First-principles data

Q: What does HSE06, on the structure from r2SCAN+rVV10, of the electrons alone, at long wavelengths give for ZnPb₂O₂Cl₂ in C2/m?
A: The refractive index in HSE06 is 2.128 and the birefringence in HSE06 is 0.085.